First-principles data

Crystal, Case, Method, Remark, "Log10 of the forward rate constant in s⁻¹ (200 °C, per site at unit coverages)", "Log10 of the forward rate constant in s⁻¹ (300 °C, per site at unit coverages)", "Log10 of the forward rate constant in s⁻¹ (400 °C, per site at unit coverages)"
reaction Ru(CH2CHCHCH2)(PhEt)* + O* → Ru(cyclo[C(CHCH3)CHCHCHCHCH])(CH2CHCHCH2)* + OH* on Ru(0001) precovered with 7.5 O per nm², "1.59 nm² cell, PhEt: ethylbenzene", harmonic transition-state theory on optB88-vdW//rev-vdW-DF2, "the same calculation in rev-vdW-DF2 missed its lab check on clean surfaces' barriers; an adsorbate's ring lies on the surface, and has nearly left its metal; an adsorbed state may be short-lived; the barrier may be far too high, as the path may not begin at the reactant's lowest pose; the barrier may be too low, as DFT didn't follow the whole path; may be too fast, as any rise to the separated fragments isn't counted", 0.2, 2.3, 3.9